Calculated properties

KCdI3 in Pm-3m, No. 221 (at 4 GPa) was studied in r2SCAN, where its mean atomic volume equals 36.8 Å³/atom.
Na6CdCl8 in Fm-3m, No. 225 was studied in PBEsol, where its electron band mass equals 0.47 m_0.
W2MoN3 in P-6m2 was studied in r2SCAN, where its lowest zone-center optical phonon frequency (negative if imaginary) equals 85.49 cm^-1.
BaLaBiCl8 in C2, No. 5 (+1% uniaxial strain along [010]) was studied in PBEsol, where its direction-averaged hole mass mh (harmonic mean) equals 1.684 m_0, its strain energy equals 0.487 meV/atom and its longitudinal stress in uniaxial tension (+) or compression (−) equals 0.664 GPa.
AgP2VSe6 in C2, No. 5 was studied in LDA (remark: doubtful: the average over energy may be far from the value at the Fermi level itself, and can even change the other way), where its near-Fermi-level density of states (DOS, window half-width ≈ 0.2 eV) equals 0.512 states/eV per atom.
Within vdW-DF-cx, MgGeO2 in P4/nmm, No. 129 is found to have a mean atomic volume of 13.2 Å³/atom.
Sn2HfZrO6 in P4/mmm was studied in AM05, where its theoretical min. direct gap equals 1.755 eV.
Within PBEsol, alpha-Hf (+0.75% biaxial strain in the (10-10) plane) (remark: without LO-TO splitting) is found to have a highest phonon wavenumber at q = 0 (without LO–TO splitting) of 98 cm^-1.